Calculated properties

We ran PBEsol ΔSCF on r²SCAN+rVV10 geometries on a surface N atom (bonded to 2 Si, and to Si of the adsorbate; 0.1 Å below the adsorbate-free surface's top heavy atom) beside the adsorbed product of the step SiMe3(NMe2) → SiMe3* + NMe2* on clean β-Si3N4(0001) slab (coverage 0.67 × 10¹⁴ cm⁻²) (remark: its lab check passed, but had no case like this; the surface is metastable, as it has a lower form; the product may have lower forms) and found that its nitrogen 1s ionisation energy referred to the adsorbate-free surface's vacuum level after calibration against a single measured line is 403.21 eV and its EB(N 1s) − EB(substrate N 1s) is 0.39 eV.

When an N atom (in C4H11NSi; bonded to 2 C and Si; accepting an H bond from O) of the adsorbed product of the step O-SiMe2(NMe2)* + H → O-SiMe(NMe2)(CH2)* + H2 (earlier: SiMe2(NMe2)2 binds at O-H and loses NMe2 as HNMe2) on OH-terminated α-cristobalite SiO2(101) bearing 4.9 single Si–OH groups per square nanometer (coverage 0.61 × 10¹⁴ cm⁻²) is calculated with r²SCAN ΔSCF on r²SCAN+rVV10 geometries (remark: its lab check passed, but had no case like this; the product may have lower forms), the nitrogen 1s ionisation energy referred to the adsorbate-free surface's vacuum level after calibration against a single measured line is 404.56 eV.